Computed values

With HSE06, we obtain for the (10-10) surface of ZnPbF6 (space group R-3) (7.6 Å film) an ionization potential (IP) of 9.90 eV.
With HSE06, we obtain for the (010) surface plane of rubidium sodium iodide RbNa4I5 (space group C2/m) (4.6 Å film) an ionization potential (IP) of 6.33 eV.
Calculations on the (110) surface plane of CdPb2SeTe2 (space group C2/m) (8.3 Å film) with HISS yield an ionization potential (IP) of 5.29 eV.
Calculations on a 2D sheet of hafnium platinum sulfide Hf4PtS10 (space group C2/m) (2 layers) with SCAN+rVV10 yield an ionization potential (IP) of 6.57 eV.
With HSE06+D3, we obtain for a 2D sheet of FInSe (space group C2/m) (2 layers) an ionization potential (IP) of 6.71 eV.
With PBEsol+D3, we obtain for a sheet of BiSeBr (space group P63mc) (4 layers) (remark: doubtful) an ionization potential (IP) of 6.48 eV.
Calculations on the (100) surface of Sr2CdAs2 (space group Cmc21) (8.8 Å film) with PBEsol+D3(BJ) yield an ionization potential (IP) of 3.75 eV.
Calculations on the (010) surface plane of cesium rubidium thallium antimonide CsRbTlSb (space group Imm2) (6.2 Å film) with optB88-vdW yield an ionization potential (IP) of 1.72 eV.